{"compound": "TiAgAl₂", "space_group": "R3m", "method": "PBE", "theoretical band gap [eV]": 0.00}